Simulation summary

crystal	symmetry	case	experimental value	functional	remark	result
Hf3SnC2	P-3m1	-	-	DFT-PBEsol	-	atomic volume 17.9 Å^3/atom
PbCaSb4O12	P-31m	-	-	DFT (r2SCAN)	doubtful	orientationally averaged effective hole mass (harmonic average) 3.158 m_0
Ag3CuNi2Sn2	#38	-	-	PET-OMat-S (machine-learned potential)	-	lowest Γ-point phonon frequency excluding acoustic modes (imaginary reported as negative) 58.26 cm⁻¹
HfSSe	#10	-	-	DFT-PBE	-	calculated minimum direct band gap 0.763 eV
GeO8SiTi2	#44	-	-	SevenNet-0+D3(BJ) (machine-learned potential)	-	compression modulus 238 GPa
Br5Cl3Zr2	#1	ε_biax = +2.4% in the (010) plane, all other strains zero	-	PBE+D3(BJ)	doubtful	CBM effective mass 2.96 m_0
zirconium(IV) silicate	#216	keeping the TiSiO4 lattice	unstrained ZrSiO4 (phase not stated): electronic permittivity = 3.8 (from refractive index squared), refractive index = 1.96 (mean index); unstrained ZrSiO4 (zircon, I41/amd): size of the birefringence = 0.059 (high-type zircon)	DFT-PBEsol	-	lowest Γ-point phonon frequency excluding acoustic modes (imaginary reported as negative) -229.7 cm⁻¹; average high-frequency dielectric constant 2.296; long-wavelength refractive index n_∞ averaged over polarisation directions 1.515; birefringence n_∥ − n_⊥ relative to the optic axis 0.000
Hg2Se2SnTe	#139	keeping the Pb2SnSe2Te lattice	-	DFT (LDA)	-	electronic DOS in a window of about ±0.2 eV centered on the Fermi energy 0.357 states/eV per atom